First-principles data

Compound & Symmetry & Case & Method & Remark & Result \\
\hline
Ag5PdSn2 & Pmm2 & - & AM05 & - & density of electronic states g(E) within roughly 0.2 eV on either side of the Fermi level 0.292 states/eV per atom \\
KEuAu2Al2 & Cm & - & PBEsol+U & doubtful & density of electronic states g(E) within roughly 0.2 eV on either side of the Fermi level 0.412 states/eV per atom; spin polarization P close to the Fermi level -1.92 % \\
CoCu & P4/nmm & - & PBEsol & - & density of electronic states g(E) within roughly 0.2 eV on either side of the Fermi level 0.945 states/eV per atom; Fermi velocity averaged over the Fermi surface 3.074 10⁵ m/s; spin polarization P close to the Fermi level -59.44 %; Hill shear modulus 77.30 GPa; Young's modulus (Voigt–Reuss–Hill average) 204.3 GPa; c11 325.0 GPa \\
SrCu4As2 & R-3m & -3% equibiaxial strain in (0001) & r²SCAN & - & density of electronic states g(E) within roughly 0.2 eV on either side of the Fermi level 0.262 states/eV per atom; half-trace of the in-plane stress tensor (compression negative) -6.951 GPa \\